Computed values

Tb2GeB2O8 (Pbcn, #60), 300 K | DFT (r2SCAN) | median mean free path of heat carriers: 56 nm | median group velocity of heat-carrying phonons: 2.7 km/s | κ-weighted median phonon relaxation time: 17 ps
cupric selenate (Pnma, #62), 300 K | DFT (r2SCAN) | median mean free path of heat carriers: 11 nm | median group velocity of heat-carrying phonons: 2.4 km/s | κ-weighted median phonon relaxation time: 4.6 ps